First-principles data

ferroelectric Pca2_1 Hf$_{0.5}$Zr$_{0.5}$O$_{2}$(001) film sandwiched between Au(110) electrodes under short-circuit conditions, ordered alloy, 8 cation layers thick, Au (fcc) strained to the film's in-plane lattice, single-domain state, abrupt interfaces, polarization zero at cubic fluorite, layer 1 on the negative bound-charge side
functional: r2SCAN+rVV10
remark: not checked against measurements; the electrode is strained by up to 6.0%; an electrode reconstructed
out-of-plane polar cation-anion offset in cation plane 2: 0.36 Å
out-of-plane polar cation-anion offset in cation plane 3: 0.29 Å
out-of-plane polar cation-anion offset in cation plane 4: 0.30 Å
out-of-plane polar cation-anion offset in cation plane 5: 0.30 Å
out-of-plane polar cation-anion offset in cation plane 6: 0.31 Å
out-of-plane polar cation-anion offset in cation plane 7: 0.35 Å

a shorted capacitor of polar (Pca21) HfO2 (001) between Mo(110) electrodes, 8 cation planes thick, bcc Mo strained to fit the film, abrupt single-domain model, polarization counted from cubic fluorite, polarized from bottom to top, with one O moved from the film's outermost layer into the electrode at the bottom interface, one per 79 Å², neutral cell, planes counted from the interface that the polarization points away from
functional: r2SCAN+rVV10
remark: not checked against measurements
out-of-plane polar cation-anion offset in cation plane 2: 0.29 Å
out-of-plane polar cation-anion offset in cation plane 3: 0.30 Å
out-of-plane polar cation-anion offset in cation plane 4: 0.31 Å
out-of-plane polar cation-anion offset in cation plane 5: 0.31 Å
out-of-plane polar cation-anion offset in cation plane 6: 0.31 Å
out-of-plane polar cation-anion offset in cation plane 7: 0.32 Å

short-circuited TiN(111)/Hf$_{0.5}$Zr$_{0.5}$O$_{2}$(001)/TiN(111) capacitor with a polar Pca2_1 film and N-terminated electrodes, 8 cation planes thick, ordered alloy, rock-salt TiN strained to fit the film, abrupt single-domain model, polarization counted from cubic fluorite, with 1 O removed for each outermost cation at its top interface, polarized away from the top interface, planes counted from the interface that the polarization points away from
functional: r2SCAN+rVV10
remark: not checked against measurements
out-of-plane polar cation-anion offset in cation plane 2: 0.36 Å
out-of-plane polar cation-anion offset in cation plane 3: 0.37 Å
out-of-plane polar cation-anion offset in cation plane 4: 0.38 Å
out-of-plane polar cation-anion offset in cation plane 5: 0.38 Å
out-of-plane polar cation-anion offset in cation plane 6: 0.40 Å
out-of-plane polar cation-anion offset in cation plane 7: 0.41 Å